Q: What does r²SCAN give for La₆Mg₂₃ (Fm-3m)?
A: The electrons outside the atoms per formula unit is 0.14.

Task: estimate the r²SCAN result for Y₆AlS₄ (Cmcm).
Answer: electrons outside the atoms per formula unit 0.17

Q: What does r²SCAN give for Mg14NbSb (Amm2)?
A: The electrons outside the atoms per formula unit is 0.65.

Q: What does r²SCAN give for Sc₂ZrN₂ (R-3m)?
A: The electrons outside the atoms per formula unit is 0.18.